{"compound": "bare TiN(100)", "system": "C atom (bonded to O and W; one of 5 alike) of intact adsorbed W(CO)6, coverage 0.86 per nm²", "method": "r2SCAN on r2SCAN+rVV10 geometries", "remark": "a charge-transfer final state, so the main line may lie higher", "Bader charge on C in the core-hole state, including the charge of the hole [e]": 0.22, "core-hole-induced increase in the adsorbate's Bader electron count (overestimates CT)": 1.03}
{"compound": "Ru(0001), with a quarter layer of O in hcp hollows (2×2)", "system": "C atom (bonded to H and 2 O) of intact adsorbed HCOOH, coverage 0.99 per nm²", "method": "r2SCAN on r2SCAN+rVV10 geometries", "Bader effective charge of carbon in the ground state [e]": 1.63, "Bader charge on C in the core-hole state, including the charge of the hole [e]": 0.42, "core-hole-induced increase in the adsorbate's Bader electron count (overestimates CT)": 0.89}